compound & space group & case & method & remark & result \\
\hline
O-covered Mo(110) (0.50 ML, threefold sites, 2×1) & - & intact adsorbed EtCOOH, coverage 0.89 per nm² & r2SCAN on r2SCAN+rVV10 geometries & - & work function after adsorption 4.15 eV \\
Ru & P63/mmc & step along [1-210] (that of faces tilted towards (10-10)) on the (10-11) surface, unreconstructed, terrace ending in a close pair of planes, one layer high, from the vicinal (20-21) surface with terraces 8.5 Å wide, lowest-energy edge termination in PBEsol, whose least coordinated atom is Ru with 8 neighbours, mean over the Ru atoms with 8 neighbours within 3.15 Å & GGA-PBEsol & - & z − z_bulk (z along the outward normal of the vicinal surface) -0.11 angstrom; average bond length change relative to bulk -1.6 %; centre of gravity of the occupied d states referenced to the Fermi energy -2.65 eV \\
Si36N22C28H54 model of a-SiCN:H at 39 at% H & - & reaction Si-H + HF → Si-F + H2 of one molecule with one Si-H bond, at one 1.47 Å bond picked as typical, with the attacked Si bonded to 1 H and 3 N, and the leaving H to 1 Si, with the molecule beside it, before it reacts & r2SCAN+rVV10 & the glass is a bond-switching model & distance between the attacked Si and the leaving H 1.47 angstrom; Si–F distance (attacked atom to the molecule's F) 3.87 angstrom; internuclear distance r from the transferred H to the F of the attacking molecule 0.99 angstrom; d(H_leaving–H_transferred) 4.21 angstrom \\
clean tungsten (110) surface & - & reaction Si2Cl6 → Si2Cl5* + Cl*, 1.13 nm² cell & optB88-vdW//r2SCAN+rVV10 & r2SCAN+rVV10 missed its lab check on barriers; a lower, reacted state exists & transition-state energy relative to the adsorbed state 0.18 eV \\
β-Ga2O3 (C2/m) with Sn on 4.17% of the Ga sites (1.6×10²¹ cm⁻³) & - & periodic array of neutral dopants, site beside 6 O, at the undoped r2SCAN lattice, site symmetry m, no spin-orbit coupling & TASK on r2SCAN geometries & the same calculation in HSE06 missed its lab check & computed host band gap change from the same number of free electrons alone (jellium countercharge, no dopant atoms) -0.056 eV; optical gap widening in a charged cell of the undoped host with as many extra electrons and a uniform positive background 1.247 eV; optical effective mass m*_opt of the dopant-free host with as many extra electrons and a uniform neutralizing background 0.490 mₑ; Drude plasma frequency of the pristine host with the same electron concentration and a uniform compensating background 2.11 eV \\
GaN (wurtzite), Zn content 8.33% and Ta content 4.17% of cation sites & - & stress-free, one quasi-random Ga42Zn4Ta2N48 cell, single domain & r2SCAN+rVV10 & not checked against measurements & stress-form piezoelectric constant (e33) 0.86 C m⁻²; stress-form piezoelectric constant (e31) -0.42 C m⁻²; stress-form piezoelectric constant (e15) -0.29 C m⁻²; substrate-clamped piezoelectric coefficient (e31,f) -0.66 C m⁻² \\
formation of cyclo[C(CH3)CH2CH2CH2CH]* and H* from cyclo[C(CH3)CH2CH2CH2CH2]* on the Si termination of PtSi(011) (lattice constants b < a < c) & - & - & rev-vdW-DF2 & - & stretched C-H bond length in the TS geometry (bond breaking) 1.87 angstrom; ν_imag of the transition state (magnitude, slab frozen) 573 cm⁻¹; transition-state net Bader charge of the adsorbate -0.69 e; ΔE_ZPE‡ for the forward reaction -0.17 eV \\
gaseous RuH2(PF3)3⁺ & - & doublet, rearranged, cation of: dihydridotris(trifluorophosphine)ruthenium & ωB97X-D3(BJ) & - & zero-point energy correction 1.364 eV \\
near-interface N dangling bond back-bonded to two Si and one Ga for Si3N4 on polar Al0.25Ga0.75N faces & - & 1.1 Å into the amorphous Si3N4 from interface 1, the metal face, (0001), of Al0.25Ga0.75N against Si3N4, total charge 0, reaction: N-H + H′2 → N-H′ + HH′ & r2SCAN+rVV10 & one path at one site in one model; an end point may not be fully relaxed; not checked against measurements & product-state energy referenced to the isolated neutral passivated defect and gaseous H2 1.63 eV \\
gaseous RuBr(CO)3⁻ & - & singlet, anion of: bromotricarbonylruthenium & ωB97X-D3(BJ) & - & maximum C–Ru–C valence angle 143 deg \\
single Cu atom adsorbed on monolayer MoSe2 & - & - & rev-vdW-DF2 & the same calculation in r2SCAN+rVV10 missed its lab check on metal adatoms & adsorption energy relative to the free atom (negative = bound) -1.250 eV \\
wurtzite GaN with Zn on 33.3% of the cation sites and Ta on 16.7% of the cation sites & - & stress-free, one quasi-random Ga24Zn16Ta8N48 cell, lowest unconstrained path found for polarization reversal in 48 formula units & HSE06 on r2SCAN+rVV10 geometries & not checked against measurements & ΔE_sw (switching barrier) 45.0 meV per formula unit \\
aqueous-phase Si–Si bond scission in the SiH(SiH3)(OH)-SiH3 cluster model of Si through acid hydrolysis by H3O⁺ & - & 3 further explicit waters, etchant at 1 mol/L, associative path & ωB97M-V/SMD//B3LYP-D4 & this method missed its lab check; a structure keeps a stray imaginary mode; probably too high, as the hydronium must stay beside the bond & G(adduct intermediate) − G(separated reactants) at 25 °C 43.9 kJ/mol \\
ZrGa2 & Cmmm, orthorhombic & r2SCAN structure, axes a < c < b & r2SCAN + Boltzmann transport with a constant relaxation time & this method missed its lab check on Hall coefficients for a constant mean free path; a component's sign depends on the scattering that is assumed & normal Hall coefficient at 295 K (low field along a, negative for n-type conduction) -3.50 ×10⁻¹⁰ m³/C; ordinary R_H at 295 K (H ∥ b, low-field limit, negative if electron-like) 2.57 ×10⁻¹⁰ m³/C; low-field ordinary R_H (295 K, H ∥ c) 2.71 ×10⁻¹⁰ m³/C; directional mean of the ordinary Hall coefficient for ω_cτ ≪ 1 at 295 K (R_H < 0 for electrons) 0.594 ×10⁻¹⁰ m³/C \\
In-Ga-O in the amorphous phase (In:Ga at. ratio 2:1) & - & In atom (neighbours O at 2.06, 2.08, 2.14, 2.25 and 2.38 Å; nearest metal In at 3.19 Å; 2.09 Å from the defect) at an O vacancy (charge +1; the missing O was bonded to 4 In; nearest metals In at 2.1 Å, In at 2.1 Å, In at 2.4 Å, In at 2.4 Å and Ga at 3.8 Å) & r²SCAN & a learned potential made the glass; it may ionize in a larger cell & integrated s spin density within the atom's PAW sphere 0.033 electrons; p-electron spin moment of the atom within its PAW sphere 0.035 electrons; atomic d spin population ρ_d within the PAW radius 0.013 electrons \\
gaseous InF2(NH2) & - & name: amidodifluoroindium & binary-encounter-Bethe (BEB) theory on Hartree-Fock orbitals with an ωB97M-V threshold & not checked against measurements & ionization rate constant K_iz for Maxwellian electrons at T_e = 2 eV 7.2e-17 m³/s; ionization rate constant K_iz for Maxwellian electrons at T_e = 3 eV 7.2e-16 m³/s; ionization rate constant K_iz for Maxwellian electrons at T_e = 5 eV 5.8e-15 m³/s; ionization rate constant K_iz for Maxwellian electrons at T_e = 10 eV 3.8e-14 m³/s \\
4H-silicon carbide & P6_3mc, hexagonal & Mo substitutional on Si (MoSi), 4H polytype, quasi-cubic (k) Si site, neutral, 2 unpaired electrons, 1e20 defects/cm³, averaged over directions & PBEsol (partly with r2SCAN force constants) + T-matrix and Boltzmann transport & the same calculation in r2SCAN missed its lab check; leaves out scattering by the defect's spin or reorientation; from a small supercell, whose images affect the defect strongly & lattice thermal conductivity κ_L at 200 K 237 W/m-K; lattice thermal conductivity κ_L at 400 K 120 W/m-K; lattice thermal conductivity κ_L at 600 K 83.8 W/m-K \\
O at an interstitial site in low-density amorphous InGaZnO4, ρ = 5.24 g cm⁻³ & - & at a site where it rests at charge 0 as a peroxide ion, with O bonded to Zn at 2.11 Å, In at 2.21 Å, and O bonded to Ga at 1.90 Å, In at 2.25 Å & HSE & a learned potential made the glass; not checked against measurements, and a related check on crystals missed; the RPA puts such levels lower in energy; one site in one model & transition level ε(0/2-) measured down from the CBM 0.97 eV \\
CHCHC–ScSi(010) adsorption system (scandium/silicon surface termination, Miller indices in the c < a < b setting) & - & - & rev-vdW-DF2 & this method missed its lab check & E_f (vs. CH4(g), H2(g)) 3.44 eV \\
Ge + Ge system (two neutral atoms in free space) & - & lowest electronic state found & scalar-relativistic r2SCAN & - & E_HOMO at R = 0.6 Å -2.37 eV; E_HOMO at R = 0.7 Å -2.22 eV; E_HOMO at R = 0.8 Å -7.35 eV; E_HOMO at R = 0.9 Å -7.81 eV; E_HOMO at R = 1 Å -7.85 eV; E_HOMO at R = 1.1 Å -7.47 eV \\
amorphous SiO2 surface bearing 4.1 OH groups per nm² & - & reaction [C4H10O2Si]H* + Ru(EtCp)2 → [C4H10O2Si]Ru(EtCp)* + EtCpH (Ru(EtCp)2 = bis(ethylcyclopentadienyl)ruthenium) at a full inhibitor layer of butyltrihydroxysilane (bound by Si(nBu)(OH)3 + H* → SiC4H11O2* + H2O; 2.8 per nm²), less one molecule per cell,, 1.45 nm² cell & rev-vdW-DF2//r2SCAN+rVV10 & not checked against measurements; one patch of a glass that a learned potential made; the separated products may be too high; the slab has a lower form & reaction energy from the separated reactants to the separated products 1.84 eV \\
amorphous HfO2 surface bearing 6.7 OH groups per nm² & - & reaction O-H* + Hf(NMe2)4 → O-Hf(NMe2)3* + HNMe2 (Hf(NMe2)4 = tetrakis(dimethylamido)hafnium) at a full inhibitor layer of pyrrole (bound by pyrrole + OH* → C4H4N* + H2O; 3.3 per nm²), 1.19 nm² cell & rev-vdW-DF2//r2SCAN+rVV10 & not checked against measurements; one patch of a glass that a learned potential made & final-state energy with products adsorbed, relative to reactants at infinite separation 0.03 eV; reaction energy from the separated reactants to the separated products -0.67 eV \\
GaN (gallium(III) nitride) & - & H interstitial defect (H_i), charge 0, spin 1/2, about C3v symmetry, nucleus: Ga with 4 N at 1.95 Å, 3.97 Å from the atom with the most spin, mean of 3 alike & r2SCAN on HSE06 geometries & this charge is never the stable one; rough, as it's sensitive to the k-mesh; the isotropic part lacks core polarization; in a test radical the isotropic part was over 25% off the all-electron value & ⁶⁹Ga isotropic hyperfine coupling 7.60 MHz; axial hyperfine coupling constant b of ⁶⁹Ga (with A∥ = a + 2b) 1.09 MHz \\
amorphous In-Ga-Zn oxide (In:Ga:Zn = 4:1:1) & - & O atom (bonded to 1 In, 1 Ga and 1 Zn at 1.84 to 2.12 Å), defect-free, quenched sample 2 & HSE06 on r2SCAN geometries & such values missed their lab check; a learned potential made the glass & ¹⁷O C_Q 5.77 MHz \\
amorphous indium gallium zinc oxide with an atomic ratio of In:Ga:Zn = 2:1:3 & - & Ga atom (bonded to 4 O; 3.43 Å from the defect) at an O vacancy (charge +2; the missing O was bonded to 2 In, 1 Ga and 1 Zn; nearest metals In at 2.2 Å, Ga at 2.3 Å, In at 2.3 Å, Zn at 2.9 Å and Zn at 3.4 Å) & r²SCAN & not checked against measurements; a learned potential made the glass; includes a lasting rearrangement of the glass; without the cell's charged background, about 0.2 eV higher per unit of positive charge; with the core hole its sign may differ & Ga 1s binding energy shift in the initial-state approximation, relative to the Ga mean in the pristine film 0.10 eV; initial-state gallium 1s core-electron binding energy minus that of the same atom without the defect 0.23 eV \\
breakdown of Rh(CH3)(CO)2 already adsorbed on rhodium (211) into Rh(CO)2* and CH3* & - & - & optB88-vdW//rev-vdW-DF2 & this method puts whole depositions too far uphill & reaction energy relative to isolated adsorbed species, without coadsorbate interactions -0.26 eV \\
the gas-phase dissociative ionization e⁻ + SbH2(OiPr) → SbH2⁺ + OiPr + 2 e⁻ & - & - & r2SCAN-D4//ωB97X-D3(BJ) & not checked against measurements & 0 K thermochemical threshold energy 11.44 eV \\
amorphous indium gallium zinc oxide with an atomic ratio of In:Ga:Zn = 3:1:1 & - & In atom (bonded to 6 O at 2.12 to 2.35 Å), defect-free, quenched sample 1 & LAK on r2SCAN geometries & such values missed their lab check, which had only other elements; a learned potential made the glass & QCC C_Q for In-115 -116 MHz \\
Al(C2H5)2F(a) → Al(C2H5)2(a) + F(a) on the Al-terminated (100) face of RuAl & - & - & rev-vdW-DF2 & - & stretched Al-F bond length in the TS geometry (bond breaking) 3.26 angstrom; ν_imag of the transition state (magnitude, slab frozen) 88 cm⁻¹; transition-state net Bader charge of the adsorbate -0.56 e; ΔE_ZPE‡ for the forward reaction -0.04 eV \\
amorphous Ta2O5 surface bearing 4.7 OH groups per nm² & - & reaction [C4H9S]* + HfCl4 → Cl* + [C4H9S]HfCl3* at a full inhibitor layer of butanethiol (bound by BuSH + OH* → C4H9S* + H2O; 3.1 per nm²), less one molecule per cell,, 1.27 nm² cell & rev-vdW-DF2//r2SCAN+rVV10 & not checked against measurements; an unconfirmed saddle; one patch of a glass that a learned potential made; the slab has a lower form & apparent activation energy relative to the separated reactants -0.82 eV; transition-state energy relative to the adsorbed state 0.75 eV \\
SiH2N(CH3)2 adsorbed on Si-terminated CoSi2(111) & - & - & rev-vdW-DF2 & - & nearest-neighbour N_ads–Si_surf distance 1.97 angstrom; nearest-neighbour Si_ads–Co_surf distance 2.28 angstrom; d_min(Si_ads-Si_surf) 2.67 angstrom; C–N bond length in the adsorbate 1.48 angstrom; N–Si bond length in the adsorbate 1.90 angstrom; Si–H bond length in the adsorbate 1.50 angstrom \\
initially unpassivated copper (111) surface with oxygen adsorbed to an areal density of 18.2 atoms/nm² & - & reaction H2O(g) → O(surface) + H2(g), 0.66 nm² cell & rev-vdW-DF2//r2SCAN+rVV10 & r2SCAN+rVV10 missed its lab check; a rebuilt layer, which a real surface needn't reach; r2SCAN+rVV10's magnetism here may be an artefact & mean differential reaction energy over the range from zero to this coverage 1.04 eV \\